First-principles data

compound & system & functional & remark & O 1s core-level binding energy (CLBE, from the surface's pre-adsorption vacuum level, aligned to one measured peak) [eV] & binding energy offset of the oxygen 1s photoemission peak from the substrate's own peak [eV] \\
\hline
amorphous HfO$_2$ with 6.7 F atoms/nm² & O atom (bonded to C, and to 2 Hf of the surface) of intact adsorbed HCOOH, coverage = 0.84/nm2 & PBEsol ΔSCF on r2SCAN+rVV10 geometries & its lab check passed, but had no case like this; one small patch, and a learned potential made the glass; the surface is metastable, as it has a lower form; at best metastable, as a reacted form is lower; a bond of the surface opens & 539.08 & 3.30 \\
α-cristobalite SiO$_2$(101) with 4.9 Q³ silanols/nm² & surface O atom (bonded to Si, and to Cr of the adsorbate; 0.1 Å above the adsorbate-free surface's top heavy atom) beside the adsorbed product of the step O-CrO2Cl* + H2O → O-CrO2(OH)* + HCl (earlier: CrO2Cl2 binds at O-H and loses Cl as HCl), coverage = 0.61/nm2 & HSE06 ΔSCF on r2SCAN+rVV10 geometries & its lab check passed, but had no case like this; the product may have lower forms & 537.62 & -0.34 \\